Q: What does r2SCAN give for W3MoO12 (space group #47) (+0.8% (010) biaxial strain)?
A: The distance from tungsten to the furthest atom in its first coordination sphere is 1.917 angstrom and the (010) out-of-plane strain is -0.616 %.

Q: What does r2SCAN give for WAs (space group Pnma) (+1% biaxial strain in the (001) plane)?
A: The distance from tungsten to the furthest atom in its first coordination sphere is 2.802 angstrom and the (001) out-of-plane strain is -0.824 %.